Computed values

Task: estimate the HISS+SOC result for the (100) surface of HgTl4S2 (P-1) (3.9 Å film) (remark: doubtful: it includes the strain energy of another functional's geometry).
Answer: surface energy 0.16 J m⁻²